Calculated properties

CuZn2WO6 (P1) | r²SCAN shifted to the HSE06 gap | real part of the refractive index at 589 nm with the electric field 55° off the a axis 2.14 | principal refractive index at 589 nm (9° from b) 2.30 | real part of the refractive index at 589 nm with the electric field 35° off the a axis 2.37
TaTe2Cl6 (P-1) | r²SCAN+rVV10 shifted to the HSE06 gap | refractive index at 589 nm at 37° to the c axis 1.03 | real part of the refractive index at 589 nm with the electric field 23° off the a axis 2.14 | refractive index at 589 nm for light polarized along b 2.58
KCdGeAs2 (P-1) | r²SCAN+rVV10 shifted to the HSE06 gap | refractive index at 589 nm nearly normal to the bc plane 3.51 | refractive index at 589 nm at 37° to the c axis 3.81 | principal refractive index at 589 nm (20° from b) 4.34
NpOI (P4/nmm) | r²SCAN+rVV10 shifted to the HSE06 gap | ordinary index no at 589 nm (E ⊥ c) 2.39 | c-axis refractive index at 589 nm 2.22
Sr3LaCu4O8 (Pmc2_1) | r²SCAN shifted to the HSE06 gap | RI at 589 nm (along a) 2.38 | refractive index at 589 nm for light polarized along b 2.61 | c-axis refractive index at 589 nm 2.60
Tl3(CO3)F (P6_3/m) | r²SCAN shifted to the HSE06 gap | ordinary index no at 589 nm (E ⊥ c) 2.19 | c-axis refractive index at 589 nm 2.02
MnAs2Se4 (C2/m) | r²SCAN+rVV10 shifted to the HSE06 gap | refractive index at 589 nm at 37° to the c axis 4.27 | real part of the refractive index at 589 nm with the electric field 11° off the a axis 4.69 | refractive index at 589 nm for light polarized along b 5.25
NaCmTiO4 (P4/nmm) | r²SCAN shifted to the HSE06 gap | ordinary index no at 589 nm (E ⊥ c) 2.07 | c-axis refractive index at 589 nm 2.12
Ba7Ta3O15 (P1) | r²SCAN shifted to the HSE06 gap | real part of the refractive index at 589 nm with the electric field 36° off the a axis 2.09 | principal refractive index at 589 nm (38° from b) 2.12 | refractive index at 589 nm at 46° to the c axis 2.27
Cu2MnGeSe4 (I-42m) | r²SCAN shifted to the HSE06 gap | ordinary index no at 589 nm (E ⊥ c) 3.25 | c-axis refractive index at 589 nm 3.69
Ag2MgF4 (Cmmm) | r²SCAN shifted to the HSE06 gap | RI at 589 nm (along a) 1.69 | refractive index at 589 nm for light polarized along b 1.66 | c-axis refractive index at 589 nm 1.71
La3BiS6 (Cmc2_1) | r²SCAN+rVV10 shifted to the HSE06 gap | RI at 589 nm (along a) 2.70 | refractive index at 589 nm for light polarized along b 2.90 | c-axis refractive index at 589 nm 2.98
Rh2Sn3S3 (R-3) | r²SCAN shifted to the HSE06 gap | ordinary index no at 589 nm (E ⊥ c) 4.70 | c-axis refractive index at 589 nm 4.64
YbBiCl6 (C2) | r²SCAN+rVV10 shifted to the HSE06 gap | real part of the refractive index at 589 nm with the electric field 55° off the a axis 1.85 | refractive index at 589 nm for light polarized along b 1.88 | refractive index at 589 nm at 34° to the c axis 1.92
CoMnSc2O6 (P2_1/c) | r²SCAN+U shifted to the HSE06 gap | refractive index at 589 nm at 18° to the c axis 2.44 | real part of the refractive index at 589 nm with the electric field 15° off the a axis 2.53 | refractive index at 589 nm for light polarized along b 2.58
Ac6OsO12 (R-3) | r²SCAN shifted to the HSE06 gap | ordinary index no at 589 nm (E ⊥ c) 2.17 | c-axis refractive index at 589 nm 2.10
CsLiPbBr4 (P2_1/m) | r²SCAN+rVV10 shifted to the HSE06 gap | refractive index at 589 nm for light polarized along b 1.96 | refractive index at 589 nm nearly normal to the bc plane 2.01 | refractive index at 589 nm at 3° to the c axis 2.06
C12H24N3O12Sm (R3) | r²SCAN+rVV10 shifted to the HSE06 gap | ordinary index no at 589 nm (E ⊥ c) 1.62 | c-axis refractive index at 589 nm 1.66
Rb2Pd3Se4 (Fddd) | r²SCAN+rVV10 shifted to the HSE06 gap | RI at 589 nm (along a) 3.33 | refractive index at 589 nm for light polarized along b 3.27 | c-axis refractive index at 589 nm 3.91
Na2SrEuF8 (I-4m2) | r²SCAN shifted to the HSE06 gap | ordinary index no at 589 nm (E ⊥ c) 1.35 | c-axis refractive index at 589 nm 1.44
RbRe2O2F9 (P2/c) | r²SCAN+rVV10 shifted to the HSE06 gap | real part of the refractive index at 589 nm with the electric field 8° off the a axis 1.65 | refractive index at 589 nm for light polarized along b 1.67 | n(589 nm) nearly ⊥ ab 1.78
SrAsO3 (P1) | r²SCAN shifted to the HSE06 gap | real part of the refractive index at 589 nm with the electric field 36° off the a axis 1.74 | refractive index at 589 nm at 47° to the c axis 1.77 | principal refractive index at 589 nm (49° from b) 1.79
NaMnZr2F11 (C2/m) | r²SCAN+U shifted to the HSE06 gap | c-axis refractive index at 589 nm 1.47 | refractive index at 589 nm for light polarized along b 1.49 | RI (589 nm, ⊥ bc plane) 1.50
Tl2UBr2Cl4 (C2/m) | r²SCAN+U shifted to the HSE06 gap | real part of the refractive index at 589 nm with the electric field 48° off the a axis 1.90 | refractive index at 589 nm for light polarized along b 1.91 | refractive index at 589 nm at 13° to the c axis 1.93
Cs2PbThS4 (P2/m) | r²SCAN+rVV10 shifted to the HSE06 gap | refractive index n for 589 nm light polarised normal to (001) 2.34 | refractive index at 589 nm for light polarized along b 2.51 | RI at 589 nm (along a) 2.56
Sm3NbO4S3 (Pna2_1) | r²SCAN shifted to the HSE06 gap | RI at 589 nm (along a) 2.54 | refractive index at 589 nm for light polarized along b 2.49 | c-axis refractive index at 589 nm 2.53
LaGeSbO6 (P312) | r²SCAN shifted to the HSE06 gap | ordinary index no at 589 nm (E ⊥ c) 1.90 | c-axis refractive index at 589 nm 1.89
BiInMoO6 (P-31c) | r²SCAN shifted to the HSE06 gap | ordinary index no at 589 nm (E ⊥ c) 2.90 | c-axis refractive index at 589 nm 2.94
UHBrCl (R3m) | r²SCAN+rVV10 shifted to the HSE06 gap | ordinary index no at 589 nm (E ⊥ c) 2.42 | c-axis refractive index at 589 nm 2.08
C17H12O5 (P2_1) | r²SCAN+rVV10 shifted to the HSE06 gap | real part of the refractive index at 589 nm with the electric field 48° off the a axis 1.65 | refractive index at 589 nm for light polarized along b 2.10 | refractive index at 589 nm at 30° to the c axis 2.16
RbSnSe2S (P-1) | r²SCAN+rVV10 shifted to the HSE06 gap | principal refractive index at 589 nm (3° from b) 2.42 | real part of the refractive index at 589 nm with the electric field 18° off the a axis 2.68 | n(589 nm) nearly ⊥ ab 2.93
CsBiZn2Br8 (R-3) | r²SCAN+rVV10 shifted to the HSE06 gap | ordinary index no at 589 nm (E ⊥ c) 2.11 | c-axis refractive index at 589 nm 2.12